Simulation summary

According to MS1, LaAuOSe in P4/nmm has a directional harmonic mean hole mass ⟨1/m_h*⟩⁻¹ of 0.445 m_e.
At the r2SCAN meta-GGA level, La2ScZrP4 in P2/m (on the lattice of Y2ScZrP4) shows a mean density of states in a window of roughly ±0.2 eV centred on E_F of 0.217 states/eV per atom.
At the N12 level, K2Be2PAs in No. 187 (remark: doubtful) shows an ε_s of 9.8.
According to DFT (PBEsol), Al3Y in No. 221 (in the Mg3Y lattice) (remark: doubtful) has a mean Fermi speed of 5.431 10⁵ m/s.
According to r2SCAN meta-GGA, Cs3La3TeS5 in No. 8 (remark: doubtful) has an average electron effective mass of 0.78 m_e.
At the HSE06 hybrid DFT level, SnSi2Ge2 in No. 8 (at p = 0.5 GPa) shows a calculated E_gap of 0.79 eV.
At the mTASK level, ScInAl2N4 in No. 115 (+0.8% equibiaxial strain in (001)) shows a calculated lowest direct bandgap of 3.243 eV.
At the rVV10 level, TeSePtS6 in Cm shows a directional harmonic mean hole mass ⟨1/m_h*⟩⁻¹ of 0.771 m_e and a highest Γ-point phonon frequency of the simulation cell of 309.3 cm-1.
At the DFT (PBEsol) level, Ga5N2Sb3 in R3m shows a volume per atom of 21.1 A^3/atom.
At the PET-OMAD-S (machine-learned potential) level, Al7As2Sb5 in No. 160 (uniaxial [11-20] strain of -1%) (remark: without LO-TO splitting) shows a maximum zone-center phonon frequency (no LO-TO splitting) of 352 cm-1.
According to DFT (PBEsol), ZrSc5C3 in Cm has a volume per atom of 17.1 A^3/atom.
According to DFT (PBEsol), Rb2MoO2S2 in No. 15 has an E_f of -1.56 eV/atom.
At the r2SCAN meta-GGA level, Mg2SnGeN4 in No. 31 shows a cell parameter a of 6.532 angstrom, a b lattice parameter of 5.856 angstrom, a c-axis lattice parameter of 5.329 angstrom, a mass density of 4.822 g/cm^3, an average nearest-neighbour interatomic distance of 1.939 angstrom and a minimum distance from Ge to its nearest neighbors of 1.860 angstrom.
At the r2SCAN meta-GGA level, GaAl2As3 in No. 44 (at p = 3 GPa) shows a volume per atom of 22.0 A^3/atom.
At the HSE06 hybrid DFT level, TiSiO4 in No. 109 shows a volume per atom of 9.0 A^3/atom.
At the HSE06 hybrid DFT level, BaSrTe2 in R-3m (remark: without LO-TO splitting) shows a maximum zone-center phonon frequency (no LO-TO splitting) of 133 cm-1.
According to r2SCAN+D3(BJ), TaPt2SSe5 in No. 156 (-1.6% equibiaxial strain in (0001)) has a strain along the (0001) plane normal of 2.273 %.
At the PET-OMAD-S (machine-learned potential) level, Cs2SCl6 in Fm-3m (remark: without LO-TO splitting) shows a maximum zone-center phonon frequency (no LO-TO splitting) of 358 cm-1.
At the HSE06 hybrid DFT level, CsKLi2ZrTe4 in No. 3 shows a calculated E_gap of 2.47 eV.
At the DFT (PBEsol) level, MnAg2AuS4 in I-42m (+1% biaxial strain in the (001) plane, other dimensions held) shows a lowest Γ-point phonon frequency excluding acoustic modes (imaginary reported as negative) of -42.54 cm-1.
At the TPSS level, CuSiAsTe in No. 160 shows a mean density of states in a window of roughly ±0.2 eV centred on E_F of 0.277 states/eV per atom and a mean Fermi speed of 4.054 10⁵ m/s.
At the HSEsol level, Al3NAs2 in No. 119 shows a calculated lowest direct bandgap of 0.938 eV.
According to r2SCAN meta-GGA, In2GaPSb2 in Cm has a mass density of 5.363 g/cm^3, an average nearest-neighbour interatomic distance of 2.538 angstrom and a mean nearest-neighbour (NN) distance of gallium for a coordination number of 4 of 2.588 angstrom.
At the AM05 level, Be2CdS2Se in Cmc21 shows an average electron effective mass of 0.50 m_e.
According to PET-MAD-S 1.6 (machine-learned potential), NbRuCo2 in No. 123 (remark: without LO-TO splitting) has a maximum zone-center phonon frequency (no LO-TO splitting) of 251 cm-1.
According to PET-MAD-S 1.6 (machine-learned potential), Sc4Ru in No. 87 has a volume per atom of 21.6 A^3/atom.
At the r2SCAN meta-GGA level, Au2Ni3AgIn2 in C222 shows an E_f of -0.01 eV/atom.
According to r2SCAN meta-GGA, ZrRhAuZn in No. 119 (remark: doubtful: two programs disagree under PBEsol) has a directionally averaged bare plasma frequency of 1.949 eV, a Drude plasma energy ħω_p along the c axis of 1.865 eV and a (ρλ)_c of 53.50 10⁻¹⁶ Ω m².
According to DFT (PBEsol), NiAu2Zn in No. 123 has a mean density of states in a window of roughly ±0.2 eV centred on E_F of 0.281 states/eV per atom, a mean Fermi speed of 5.245 10⁵ m/s, an arithmetic mean of the Voigt and Reuss shear moduli of 51.97 GPa, a Young's modulus (Voigt–Reuss–Hill average) of 141.7 GPa, a C11 of 231.4 GPa and a C12 of 136.9 GPa.
At the SevenNet-0 (machine-learned potential) level, Mn3WV8 in No. 115 shows a polycrystalline transverse sound velocity of 2.482 km s⁻¹ and a θ_D from elastic constants of 351.1 K.
According to r2SCAN-L, Zr6Si2Al in P-62m has a mean density of states in a window of roughly ±0.2 eV centred on E_F of 1.084 states/eV per atom.
According to r2SCAN0, InAlBAs3 in No. 8 has a calculated E_gap of 1.79 eV.